| Crystal | Symmetry | Case | Theory | Remark | Result |
|---|---|---|---|---|---|
| tetragonal Al2Cu | I4/mcm | Re randomly substituted for Cu, 11.9 per 100 lattice sites, or 36% of the Cu sites | LDA on PBEsol geometries | not fully relaxed | density of states at the Fermi level 0.41 states/(eV atom) |
| cubic ScAl3 | Pm-3m | Mo randomly substituted for Sc, 2.9 per 100 lattice sites, or 12% of the Sc sites | LDA on PBEsol geometries | - | density of states at the Fermi level 0.36 states/(eV atom) |
| cubic Ir | Fm-3m | Sn randomly substituted for Ir, 5.8 per 100 lattice sites | r2SCAN on PBEsol geometries | - | density of states at the Fermi level 0.85 states/(eV atom) |
| hexagonal Ru | P6_3/mmc | freestanding 0.68 nm thick membrane with (11-20) surface orientation, made, 5 atomic layers, with 5 N atoms/nm² adsorbed in an ordered layer on the top face | DFT-r2SCAN | magnetic here, unlike the bulk, perhaps spuriously; functionals differ widely on its moments | density of states at the Fermi level (per atom of the conductor) 1.22 states/(eV atom) |
| orthorhombic Ru2Si | Pnma | freestanding 0.2 nm thick membrane with (010) surface orientation, made, 1 atomic layer | PBEsol on rescaled r2SCAN geometries | - | density of states at the Fermi level 1.07 states/(eV atom) |
| hexagonal Os | P6_3/mmc | freestanding 1.08 nm thick membrane with (0001) surface orientation, made, 5 atomic layers, with 7.7 H atoms/nm² adsorbed in an ordered layer on the top face | PBEsol on rescaled r2SCAN geometries | - | density of states at the Fermi level (per atom of the conductor) 1.05 states/(eV atom) |
| cubic HfN | Fm-3m | free-standing [100] nanowire (d = 0.44 nm), 6 atoms per repeat, as Hf3N3 | DFT-r2SCAN | magnetic here, unlike the bulk, perhaps spuriously; another spin state competes | density of states at the Fermi level 0.546 states/(eV atom) |
| trigonal Al3Cu2 | P-3m1 | random vacancies on the Al sublattice, 6.0 per 100 lattice sites, or 10% of the Al sites | r2SCAN on PBEsol geometries | - | density of states at the Fermi level 0.21 states/(eV atom) |
| W | Im-3m | randomly placed Rh atoms on W sites, 3.0 per 100 lattice sites | LDA on PBEsol geometries | - | density of states at the Fermi level 0.59 states/(eV atom) |
| tetragonal TaP | I4_1md | free-standing [100] nanowire (d = 2.05 nm), 70 atoms per repeat, as Ta35P35 | DFT-r2SCAN | partly reconstructed from the ideal cut; magnetic here, unlike the bulk, perhaps spuriously; another spin state competes | density of states at the Fermi level 0.344 states/(eV atom) |
| cubic Ni | Fm-3m | freestanding 2.2 nm thick membrane with (111) surface orientation, made, 11 atomic layers | DFT-PBEsol | - | density of states at the Fermi level 1.71 states/(eV atom) |
| TiSi2 | Fddd | free-standing 3.1 nm thick (111) film, with a the shortest axis and c the longest, 50 atomic layers, both faces Si-terminated and cut 0.28 Å above the next Si layer | DFT-r2SCAN | partly reconstructed from the ideal cut | density of states at the Fermi level 0.399 states/(eV atom) |
| cubic Rh | Fm-3m | In randomly substituted for Rh, 2.9 per 100 lattice sites | LDA on PBEsol geometries | - | density of states at the Fermi level 1.2 states/(eV atom) |
| HfSi2 | Cmcm | free-standing 1.82 nm thick (001) film, 10 atomic layers | PBEsol on rescaled r2SCAN geometries | - | density of states at the Fermi level 0.259 states/(eV atom) |
| hexagonal Co | P6_3/mmc | randomly located nitrogen interstitial defects (N_i), 12.0 per 100 lattice sites, begun with parallel moments | DFT-PBEsol | - | density of states at the Fermi level 0.97 states/(eV atom) |
| cubic AlNi | Pm-3m | Ta randomly substituted for Al, 2.8 per 100 lattice sites, or 6% of the Al sites, begun with parallel moments | LDA on PBEsol geometries | - | density of states at the Fermi level 0.39 states/(eV atom) |